Simulation summary

The etch step (*Ge)SiF3 → *GeF + SiF2(g) (SiF2 leaving; once the site has reacted with 2 F2; Ge in place of three of the site's Si neighbours) on F-terminated Si(100)-(2×1), one F per dimer atom (1.18 nm² surface cell) was studied in HSE06-D3(BJ)//r2SCAN+rVV10 (remark: r2SCAN+rVV10 missed its lab check on barriers; a higher saddle may lie on the way; the saddle may be that of another motion), where its Ea equals 2.85 eV, its reverse activation energy from an intermediate equals 1.00 eV and its effective activation energy Ea,eff (largest uphill climb from any state to a later one, desorption included) equals 3.38 eV.
Within r2SCAN, Mg at the Σ5 (210)[001] symmetric tilt grain boundary in fcc Cu (one solute atom per 0.86 nm²) (remark: only its sign was checked against measurements) is found to have a Rice-Wang change in cleavage work per impurity atom (negative when embrittling), impurity at its minimum-energy site on either cleaved surface of -0.37 eV and a change in the Griffith work of interfacial separation due to the solute (most stable site on either fracture surface) of -0.07 J/m².
Within LDA, wurtzite AlN with Si on 6.25% of the cation sites and compensating vacancies on 2.08% of the cation sites ((0001) film at -3% biaxial strain, one quasi-random Al44Si3N48 cell) (remark: the same calculation in r2SCAN+rVV10 missed its lab check) is found to have a piezoelectric coupling coefficient kt^2 of 3.5 %.
Within r2SCAN+rVV10//rev-vdW-DF2, the dissociation of adsorbed SiCl2CH3 into adsorbed CH3 and SiCl2 on the Si-terminated NbSi2(10-12) surface (remark: the same calculation in rev-vdW-DF2 missed its lab check) is found to have an energy barrier for the surface reaction from the adsorbed initial state of 1.03 eV.
Within transition-state theory on rev-vdW-DF2//r2SCAN+rVV10, tricarbonyl(trimethylenemethane)ruthenium adsorbed on a full inhibitor layer of hexanethiol (bound by HexSH → C6H13S* + ½ H2; 5.7 per nm²) on Ru(0001) (clean surface) (1.57 nm² periodic slab, gas held at 10 Pa) (remark: not checked against measurements; with estimated vibrations) is found to have a base-10 logarithm of the equilibrium fractional coverage of the intact adsorbate at 250 °C, without reactions of -12.1.
Within BEEF-vdW on rescaled rev-vdW-DF2 geometries, the Ag_Ni substitutional defect in the first atomic layer of the Ni-terminated δ-Ni2Si(100) surface (b < a < c setting) (remark: the same calculation in rev-vdW-DF2 missed its lab check on pure metals; the clean slab may be magnetic) is found to have a substitution energy of Ag for Ni relative to solid Ag and ferromagnetic bulk Ni of 0.36 eV.
A Si atom (bonded to 4 O at 1.60 to 1.65 Å; 3.4 Å from the defect's centre; 2.3 Å into the amorphous SiO2 from the interface) at interstitial H (charge +1; 2.1 Å into the amorphous SiO2 from the interface) in a stack of amorphous HfO2 film on amorphous SiO2 was studied in HSE06 ΔSCF (remark: atoms' shifts narrowly missed their lab check; one small model of the interface; the frozen core made Si's shifts 12% too large in test molecules; not converged with the cell's size), where its Si 2p chemical shift from the average binding energy in the bulk-like region of the amorphous SiO2 in the absence of the defect equals 0.25 eV.
A B atom occupying a P lattice site in zinc blende aluminium phosphide (F-43m, No. 216) (defect charge -2, concentration 1e20 cm⁻³, carrier-phonon scattering not included) was studied in r2SCAN + T-matrix and Boltzmann transport (remark: this method missed its lab check on dopants that give free carriers; the defect's scattering is probably a little low), where its κL (300 K, defect IFC perturbation only) equals 89.5 W/mK.
Within rev-vdW-DF2, adsorbed AlHCl2 on Ni(111) (remark: some starts fell apart, so it may be short-lived) is found to have a zero-point energy change on adsorption (ΔZPE) of 0.01 eV, a q_ads (Bader) of 0.13 e, a ΔWF on adsorption, 0.85 nm² per adsorbate of 0.12 eV and a top harmonic vibrational frequency of the adsorbed species of 1884 1/cm.
Within RPBE ΔSCF on r2SCAN+rVV10 geometries, a C atom (bonded to H, 2 C and Hf; one of 5 alike) of gaseous (cyclopentadienyl)tris(dimethylamido)hafnium (HfCp(NMe2)3) (single molecule in vacuum) (remark: its lab check passed, but lacked some of these elements) is found to have a C 1s CEBE (vs. vacuum, calibrated to one measured line) of 289.84 eV and a ΔBE(C 1s) vs. gas-phase CH4 (reference C bonded to 4 H) of -1.00 eV.
Within rev-vdW-DF2, the reaction Ti(NH2)CpCl2* → TiCp(NH)Cl2* + H* on N/Ti-terminated TiN(100) (remark: this method missed its lab check; further bonds break past the saddle) is found to have an energy barrier for the surface reaction from the adsorbed initial state of 1.20 eV.
An O atom (bonded to 2 In and 2 Zn; 2.69 Å from the defect) at interstitial H (charge +1; as a hydroxyl; nearest metals Zn at 2.5 Å, Zn at 2.5 Å, In at 2.8 Å, In at 2.9 Å and In at 3.1 Å) in amorphous oxide of In and Zn in the atomic ratio 1:1 was studied in r2SCAN (remark: such values missed their lab check; a learned potential made the glass), where its nuclear quadrupole coupling constant C_Q of ¹⁷O equals 3.53 MHz and its asymmetry ηQ of the quadrupole coupling tensor equals 0.11.